Calculated properties

Q: What does DFT (PBEsol) give for an isolated Sn adatom at a close-packed step edge of Pt(100)?
A: The step attachment energy at the ascending step edge, relative to the terrace (negative if bound to the step) is -0.101 eV.